NaLi2H3 in Immm by r²SCAN => decomposition energy ΔEd (compound minus competing phases) 37 meV/atom
PtIrB in Fddd by r²SCAN => decomposition energy ΔEd (compound minus competing phases) -45 meV/atom, electronic DOS g(EF) 0.39 per eV per atom
KF5 in Fmm2 by vdW-DF3-opt2 => decomposition energy ΔEd (compound minus competing phases) 5 meV/atom
Ni₄MgBaP₄ in P4/mmm by r²SCAN => decomposition energy ΔEd (compound minus competing phases) 65 meV/atom, electronic DOS g(EF) 0.57 per eV per atom
SnMgAcH in P3m1 by r²SCAN+rVV10 => decomposition energy ΔEd (compound minus competing phases) 22 meV/atom
HgCs₂I₂F₂ in I4/mmm by r²SCAN+rVV10 => decomposition energy ΔEd (compound minus competing phases) -1 meV/atom
cotunnite-type SnCl₂ in Pnma by r²SCAN+rVV10 => decomposition energy ΔEd (compound minus competing phases) 6 meV/atom
Zn2Ga2Te3Cl4 in P1 by r²SCAN+rVV10 => decomposition energy ΔEd (compound minus competing phases) 38 meV/atom
Cs2P2S6 in Immm by r²SCAN+rVV10 => decomposition energy ΔEd (compound minus competing phases) -66 meV/atom
TcZr₆As₂ in P6̄2m by r²SCAN => decomposition energy ΔEd (compound minus competing phases) 57 meV/atom, electronic DOS g(EF) 0.94 per eV per atom
SrI₂ in Pbcn by r²SCAN+rVV10 => decomposition energy ΔEd (compound minus competing phases) 30 meV/atom
CdCaSb₂ in P2₁/m by r²SCAN+rVV10 => decomposition energy ΔEd (compound minus competing phases) 19 meV/atom, electronic DOS g(EF) 0.10 per eV per atom
HgAg₂I₄ in Pmn2₁ by r²SCAN => decomposition energy ΔEd (compound minus competing phases) 27 meV/atom
BeReHfB in Amm2 by r²SCAN => decomposition energy ΔEd (compound minus competing phases) 58 meV/atom, electronic DOS g(EF) 0.09 per eV per atom
WZnMg₂N₄ in Pmn2₁ by r²SCAN => decomposition energy ΔEd (compound minus competing phases) 4 meV/atom
ThCa₂S₃ in P3̄m1 by r²SCAN => decomposition energy ΔEd (compound minus competing phases) 68 meV/atom, electronic DOS g(EF) 0.36 per eV per atom
Ni₂ScLiSb₂ in P4̄m2 by r²SCAN+rVV10 => decomposition energy ΔEd (compound minus competing phases) 92 meV/atom, electronic DOS g(EF) 0.48 per eV per atom
Al₃B₄N in Cm by r²SCAN => decomposition energy ΔEd (compound minus competing phases) 96 meV/atom
KBr₂Cl in P2₁/m by r²SCAN+rVV10 => decomposition energy ΔEd (compound minus competing phases) 22 meV/atom
LuBaTe₂ in R3̄m by r²SCAN => decomposition energy ΔEd (compound minus competing phases) 54 meV/atom, electronic DOS g(EF) 0.44 per eV per atom
SnNaP in P6₃mc by r²SCAN => decomposition energy ΔEd (compound minus competing phases) -45 meV/atom
BaCd2Pb2 in I4/mmm by r²SCAN+rVV10 => decomposition energy ΔEd (compound minus competing phases) -6 meV/atom, electronic DOS g(EF) 0.42 per eV per atom
AlCuLi₂ in R3̄m by r²SCAN+rVV10 => decomposition energy ΔEd (compound minus competing phases) 32 meV/atom
GaCsO₂ in P6̄2c by r²SCAN => decomposition energy ΔEd (compound minus competing phases) -130 meV/atom